{"formula": "underdense amorphous InGaZnO4 of density 5.53 g/cm³", "case": "O atom (of a hydroxyl; neighbours In at 2.10 Å (which has 5 O), In at 2.10 Å (6 O); H at 0.990 Å; 0.99 Å from the defect) at interstitial H (charge +1; as a hydroxyl; nearest metals Ga at 2.5 Å, In at 2.7 Å, In at 2.7 Å, In at 2.8 Å and Zn at 3.1 Å)", "xc": "r2SCAN ΔSCF", "remark": "a learned potential made the glass; without the cell's charged background, about 0.2 eV higher per unit of positive charge", "core-level O 1s binding-energy shift (relative to its element's mean in the defect-free film) [eV]": 0.87}
{"formula": "a-SiO2/a-InGaZnO4 stack", "case": "O atom (bonded to 1 H at 0.97 Å, 1 Zn at 2.13 Å and 2 In at 2.25 to 2.29 Å; bonded to the added H; 2.4 Å into the amorphous InGaZnO4 from the interface) at a Ga vacancy with added H (charge 0; 2.8 Å into the amorphous InGaZnO4 from the interface) in a stack", "xc": "r2SCAN ΔSCF on HSE06 geometries", "remark": "atoms' shifts narrowly missed their lab check; one small model of the interface; includes a wider rearrangement of the stack", "core-level O 1s binding-energy shift (relative to the mean line inside the amorphous InGaZnO4 without the defect) [eV]": 1.20}
{"formula": "SiO2 on Si(001)", "case": "O atom (bonded to 2 Si at 1.62 to 1.65 Å with an angle of 137°; 2.0 Å from the defect's centre; 1.9 Å into the amorphous SiO2 from the interface) at a Si dangling bond (backed by three O) with added F (charge 0; 2.9 Å into the amorphous SiO2 from the interface) in a stack", "xc": "r2SCAN ΔSCF on HSE06 geometries", "remark": "atoms' shifts narrowly missed their lab check; one small model of the interface", "core-level O 1s binding-energy shift (relative to the mean line inside the amorphous SiO2 without the defect) [eV]": -0.27}
{"formula": "monoclinic HfO2(-111) hydroxylated to 2.3 bridged and 2.3 terminal OH groups/nm²", "case": "O atom (in C5H6HfO; bonded to H and Hf, and to Hf of the surface) of the adsorbed product of the step (O)2Hf(C5H5)(NMe2)* + H2O → (O)2Hf(C5H5)(OH)* + HNMe2 (earlier: HfCp(NMe2)3 binds at O-H and loses NMe2 as HNMe2, then the grafted group loses NMe2 as HNMe2 to another O-H), at a coverage of 0.76/nm²", "xc": "r2SCAN ΔSCF on r2SCAN+rVV10 geometries", "remark": "not checked against measurements; the product may have lower forms", "core-level O 1s binding-energy shift (relative to O bonded to 2 H in gaseous H2O) [eV]": -3.35, "initial-state part of the O 1s shift (relative to O bonded to 2 H in gaseous H2O) [eV]": -0.08, "final-state (screening) part of the O 1s shift (relative to O bonded to 2 H in gaseous H2O) [eV]": -3.27}
{"formula": "TiO2(101) (anatase, clean surface)", "case": "O atom (bonded to Mo) of intact adsorbed MoO2Cl2, at a coverage of 0.86/nm²", "xc": "PBEsol ΔSCF on r2SCAN+rVV10 geometries", "remark": "not checked against measurements; partly dissociated, with a bond stretched by over 18%", "core-level O 1s binding-energy shift (relative to O bonded to Mo in gaseous MoO2Cl2) [eV]": -1.79}
{"formula": "α-cristobalite SiO2(101) surface with 2.4 OSi(CH3)3 and 2.4 OH groups per nm²", "case": "O atom (in C2H4O; bonded to C, and to Si of the surface; accepting an H bond from O) of reacted MeCHO (turned into C3H7O (with CH3 from the slab, on Si)), at a coverage of 0.61/nm²", "xc": "HSE06 ΔSCF on r2SCAN+rVV10 geometries", "remark": "not checked against measurements; one of several forms of this termination; other products may be lower", "core-level O 1s binding-energy shift (relative to O bonded to C in gaseous MeCHO) [eV]": -1.55}
{"formula": "a-InGaO (In:Ga = 3:1)", "case": "O atom (neighbours In at 2.11 Å (which has 4 O), In at 2.19 Å (6 O), In at 2.27 Å (6 O), In at 2.45 Å (5 O); 2.59 Å from the defect) at an O vacancy (charge +2; the missing O was bonded to 3 In; nearest metals In at 2.3 Å, In at 2.5 Å, In at 2.6 Å, In at 2.6 Å and Ga at 3.5 Å)", "xc": "HSE06 ΔSCF on r2SCAN geometries", "remark": "not checked against measurements; a learned potential made the glass; without the cell's charged background, about 0.2 eV higher per unit of positive charge", "core-level O 1s binding-energy shift (relative to its element's mean in the defect-free film) [eV]": 0.27}
{"formula": "a-GaZnO (Ga:Zn = 2:1)", "case": "O atom (neighbours Ga at 1.87 Å (which has 4 O), Ga at 1.91 Å (4 O), Zn at 2.03 Å (4 O), Zn at 2.24 Å (4 O); 2.66 Å from the defect) at an O vacancy holding one H (charge +1; as H on metal; the missing O was bonded to 2 Ga and 2 Zn; nearest metals Ga at 1.8 Å, Zn at 2.1 Å, Ga at 2.4 Å, Zn at 2.6 Å and Ga at 3.4 Å)", "xc": "LAK ΔSCF on r2SCAN geometries", "remark": "not checked against measurements; a learned potential made the glass; without the cell's charged background, about 0.2 eV higher per unit of positive charge", "core-level O 1s binding-energy shift (relative to its element's mean in the defect-free film) [eV]": 0.75}
{"formula": "bare Ru(0001) surface", "case": "O atom (bonded to C, and to 2 Ru of the surface) of intact adsorbed HCHO, at a coverage of 0.99/nm²", "xc": "RPBE ΔSCF on r2SCAN+rVV10 geometries", "remark": "not checked against measurements", "core-level O 1s binding-energy shift (relative to O bonded to C in gaseous HCHO, after adding the adsorbate-free surface's work function) [eV]": -3.94}
{"formula": "cubic indium oxide", "case": "Sn_{In}-O_{i} associate, charge -1, on the In site with 6 O at 2.13 to 2.23 Å, atom: O with 1 Sn at 2.06 Å, 3 In at 2.15 to 2.31 Å and 6 O at 2.49 to 2.65 Å, part of the defect", "xc": "r2SCAN ΔSCF", "remark": "such values missed their lab check", "core-level O 1s binding-energy shift (relative to the perfect crystal) [eV]": -1.43, "initial-state part of the O 1s shift (relative to the perfect crystal) [eV]": -1.51, "final-state (screening) part of the O 1s shift (relative to the perfect crystal) [eV]": 0.08}
{"formula": "GaN(0001)–HfO2 interface structure", "case": "O atom (bonded to 1 Ga at 1.90 Å and 3 Hf at 2.10 to 2.49 Å; 0.9 Å into the amorphous HfO2 from the interface at the Ga face (0001) of GaN) in a stack", "xc": "r2SCAN ΔSCF on HSE06 geometries", "remark": "atoms' shifts narrowly missed their lab check; one small model of the interface", "core-level O 1s binding-energy shift (relative to the mean line inside the amorphous HfO2) [eV]": 0.44}
{"formula": "a-InZnO (In:Zn = 5:1)", "case": "O atom (neighbours In at 2.05 Å (which has 5 O), In at 2.06 Å (5 O), In at 2.14 Å (5 O)), quenched, defect-free, sample ID 2", "xc": "LAK ΔSCF on r2SCAN geometries", "remark": "not checked against measurements; a learned potential made the glass", "core-level O 1s binding-energy shift (relative to its element's mean in the defect-free film) [eV]": -0.21}